Calculated properties

## Fe$_3$Ir(100) slab [Pmmn], 8.0 Å film
HISS results
total magnetic moment per atom: 2.58 μ_B/atom

## orthorhombic LuFeO$_3$
PBEsol results
total magnetic moment per atom: 0.53 μ_B/atom
expt.: saturation moment per atom = 0.0108 μB (orthoferrite, in a saturating field, weak ferromagnetic moment of canted antiferromagnet)

## MnBiSe$_2$Br, film with its surfaces parallel to the (001) planes, about 13 Å thick, with In for the outermost Bi
r²SCAN results
total magnetic moment per atom: 0.80 μ_B/atom

## K$_2$MnI$_3$Cl$_3$ [Fmm2]
r²SCAN+rVV10 results
total magnetic moment per atom: 0.34 μ_B/atom